First-principles data

According to transition-state theory on optB88-vdW//r²SCAN+rVV10, the reaction Si(nBu)(OH)3 → C4H11O3Si* + H* (by C-H scission; Si(nBu)(OH)3 = butyltrihydroxysilane) on clean Ru(0001) surface (1.01 nm² cell, gas at 10 Pa) (remark: r2SCAN+rVV10 missed its lab check on sticking probabilities; crowded by its periodic images; with estimated vibrations) has a log10 of the rate constant from the adsorbed state in s⁻¹ at 250 °C of 7.4. At the transition-state theory on HSE06-D3(BJ)//r²SCAN+rVV10 level, the reaction O-H* + Mo(MeCp)(CO)2(NO) → O-Mo(CO)2(NO)* + MeCpH (Mo(MeCp)(CO)2(NO) = dicarbonyl(methylcyclopentadienyl)(nitrosyl)molybdenum) at a full inhibitor layer of acetylacetone (enol) (bound by Hacac + OH* → C5H7O2* + H2O; 3.6 per nm²) on a-Al2O3 slab with 7.2 surface OH per nm² (1.11 nm² cell, gas at 10 Pa) (remark: not checked against measurements; a surface atom is drawn up, over an unknown barrier; an unconfirmed saddle; one patch of a glass that a learned potential made; the slab has a lower form; with estimated vibrations) shows a log10 of the rate constant from the adsorbed state in s⁻¹ at 250 °C of -16.4. At the transition-state theory on rev-vdW-DF2//r²SCAN+rVV10 level, the reaction MoCl5 → MoCl4* + Cl* at a full inhibitor layer of butylphosphonic acid (bound by BuPO3H2 + OH* → PC4H10O3* + H2O; 4.7 per nm²) on a-Ta2O5 slab with 4.7 surface OH per nm² (1.27 nm² cell, gas at 10 Pa) (remark: not checked against measurements; from a constrained structure, not a true saddle; one patch of a glass that a learned potential made; the slab has a lower form; with estimated vibrations) shows a log10 of the rate constant from the adsorbed state in s⁻¹ at 400 °C of -29.3. According to transition-state theory on rev-vdW-DF2//r²SCAN+rVV10, the reaction Hf(NEtMe)4 → Hf(NEtMe)3* + NEtMe* (Hf(NEtMe)4 = tetrakis(ethylmethylamido)hafnium) at a full inhibitor layer of acetic acid (bound by AcOH → C2H3O2* + ½ H2; 6.7 per nm²), less one molecule per cell, on clean Cu(111) surface (1.48 nm² cell, gas at 10 Pa) (remark: not checked against measurements; the inhibitors move aside, over an unknown barrier; with estimated vibrations) has a log10 of the rate constant from the adsorbed state in s⁻¹ at 250 °C of -3.3. At the transition-state theory on HSE06-D3(BJ)//r²SCAN+rVV10 level, the reaction O-H* + RuO4 → O-RuO3(OH)* at a full inhibitor layer of (dimethylamino)trimethylsilane (bound by SiMe3(NMe2) + H* → SiC3H9* + C2H7N; 2.8 per nm²) on a-SiO2 slab with 4.1 surface OH per nm² (1.45 nm² cell, gas at 10 Pa) (remark: not checked against measurements; one patch of a glass that a learned potential made; the slab has a lower form; with estimated vibrations) shows a log10 of the rate constant from the adsorbed state in s⁻¹ at 250 °C of -7.5. According to transition-state theory on rev-vdW-DF2//r²SCAN+rVV10, the reaction Ru(tmm)(CO)3 → Ru(tmm)(CO)2* + CO (Ru(tmm)(CO)3 = tricarbonyl(trimethylenemethane)ruthenium) at a full inhibitor layer of bis(dimethylamino)dimethylsilane (bound by SiMe2(NMe2)2 + H* → SiC4H12N* + C2H7N; 2.0 per nm²) on β-Si3N4(0001) with 6.0 OH and 6.0 NH per nm² (1.50 nm² cell, gas at 10 Pa) (remark: not checked against measurements; from a constrained structure, not a true saddle; the slab has a lower form; with estimated vibrations) has a log10 of the rate constant from the adsorbed state in s⁻¹ at 250 °C of -23.3. At the transition-state theory on rev-vdW-DF2//r²SCAN+rVV10 level, the reaction N-H* + Ru(C6H6)(chd) → N-Ru(C6H6)(chd·H)* (Ru(C6H6)(chd) = (benzene)(1,3-cyclohexadiene)ruthenium) on NH2/NH3-terminated AlN(0001), with NH2 on 3/4 and NH3 on 1/4 of the topmost Al atoms (1.00 nm² cell, gas at 10 Pa) (remark: this method missed its lab check on sticking probabilities; a lower path may exist; the polar slab has an unscreened field) shows a log10 of the rate constant from the adsorbed state in s⁻¹ at 250 °C of -10.5. According to transition-state theory on rev-vdW-DF2//r²SCAN+rVV10, the reaction Mo(MeCp)(CO)2(NO) → Mo(MeCp)(CO)2* + NO* (Mo(MeCp)(CO)2(NO) = dicarbonyl(methylcyclopentadienyl)(nitrosyl)molybdenum) on bare C54-TiSi2(001) (1.57 nm² cell, gas at 10 Pa) (remark: this method missed its lab check on sticking probabilities; from a constrained structure, not a true saddle; the adsorbed molecule has a nearly broken bond; the slab has a lower form; with estimated vibrations) has a log10 of the rate constant from the adsorbed state in s⁻¹ at 250 °C of 10.7. According to transition-state theory on rev-vdW-DF2//r²SCAN+rVV10, the reaction HfCp(NMe2)3 → Hf(C5H5)(NMe2)2* + NMe2* (HfCp(NMe2)3 = (cyclopentadienyl)tris(dimethylamido)hafnium) at a full inhibitor layer of butanal (bound by butanal → C4H7O* + ½ H2; 4.0 per nm²) on bare W(110) (1.48 nm² cell, gas at 10 Pa) (remark: not checked against measurements; from a constrained structure, not a true saddle; the inhibitors move aside, over an unknown barrier; with estimated vibrations) has a log10 of the rate constant from the adsorbed state in s⁻¹ at 250 °C of -28.0. According to transition-state theory on ωB97M-V//r²SCAN+rVV10, the reaction N-H* + AsH3 → N-AsH2* + H2 on a-Si2N2O surface with 1.7 NH2 nm⁻², 3.4 OH nm⁻² and 3.4 NH nm⁻² (1.18 nm² cell, gas at 10 Pa) (remark: r2SCAN+rVV10 missed its lab check on sticking probabilities; its edge-sharing tetrahedra may be unusually reactive; one patch of a glass that a learned potential made; the slab has a lower form; with estimated vibrations) has a log10 of the rate constant from the adsorbed state in s⁻¹ at 250 °C of -11.7. At the transition-state theory on optB88-vdW//r²SCAN+rVV10 level, the reaction O-H* + HfCpCl3 → O-HfCl3* + CpH (HfCpCl3 = trichloro(cyclopentadienyl)hafnium) at a full inhibitor layer of (dimethylamino)trimethylsilane (bound by SiMe3(NMe2) + H* → SiC3H9* + C2H7N; 2.5 per nm²) on a-HfO2 slab with 6.7 surface OH per nm² (1.19 nm² cell, gas at 10 Pa) (remark: not checked against measurements; one patch of a glass that a learned potential made; with estimated vibrations) shows a log10 of the rate constant from the adsorbed state in s⁻¹ at 250 °C of -3.4. At the transition-state theory on optB88-vdW//r²SCAN+rVV10 level, the reaction [C2H5O]* + Ru(tmm)(CO)3 → [C2H5O]Ru(tmm)(CO)2* + CO (Ru(tmm)(CO)3 = tricarbonyl(trimethylenemethane)ruthenium) at a full inhibitor layer of ethanol (bound by EtOH → C2H5O* + ½ H2; 6.7 per nm²), less one molecule per cell, on bare TiN(100) (1.78 nm² cell, gas at 10 Pa) (remark: not checked against measurements; from a constrained structure, not a true saddle; with estimated vibrations) shows a log10 of the rate constant from the adsorbed state in s⁻¹ at 250 °C of -25.5. According to transition-state theory on rev-vdW-DF2//r²SCAN+rVV10, the reaction [C2H3O2]* + MoO2Cl2 → Cl* + [C2H3O2]MoO2Cl* at a full inhibitor layer of acetic acid (bound by AcOH + OH* → C2H3O2* + H2O; 4.5 per nm²), less one molecule per cell, on hydroxylated monoclinic ZrO2(-111), with 4.5 bridging OH per nm² (1.33 nm² cell, gas at 10 Pa) (remark: not checked against measurements; from a constrained structure, not a true saddle; the constraint may raise the top; with estimated vibrations) has a log10 of the rate constant from the adsorbed state in s⁻¹ at 400 °C of 0.6. According to transition-state theory on ωB97M-V//r²SCAN+rVV10, the reaction O-H* + MoO2(acac)2 → O-MoO(OH)(acac)2* (MoO2(acac)2 = bis(acetylacetonato)dioxomolybdenum) on a-TiO2 slab with 4.1 surface OH per nm² (1.46 nm² cell, gas at 10 Pa) (remark: r2SCAN+rVV10 missed its lab check on sticking probabilities; a higher saddle may lie on the way; a lower path may exist; a lower, reacted state exists; one patch of a glass that a learned potential made; with estimated vibrations) has a log10 of the rate constant from the adsorbed state in s⁻¹ at 250 °C of -1.1. At the transition-state theory on optB88-vdW//r²SCAN+rVV10 level, the reaction RuO3(OH)* + H2 → RuHO3* + H2O on Cu2O(100) with 5.6 bridging OH per nm² (a model of copper's native oxide), carrying the product of O-H* + RuO4 → O-RuO3(OH)* (1.43 nm² cell, gas at 10 Pa) (remark: not checked against measurements; a higher saddle may lie on the way; a lower path may exist; a spin crossing wasn't calculated; its electronic state is in doubt; the precursor's own reaction is doubtful; with estimated vibrations) shows a log10 of the rate constant from the adsorbed state in s⁻¹ at 250 °C of -1.7. At the transition-state theory on HSE06-D3(BJ)//r²SCAN+rVV10 level, the reaction Si-H* + SiH4 → Si-SiH3* + H2 on H-covered Si0.5Ge0.5(100)-(2×1) in which both atoms of every dimer carry one H each (1.22 nm² cell, gas at 10 Pa) (remark: r2SCAN+rVV10 missed its lab check on sticking probabilities; one random arrangement of the alloy; other bonds change too; with estimated vibrations) shows a log10 of the rate constant from the adsorbed state in s⁻¹ at 250 °C of -9.4.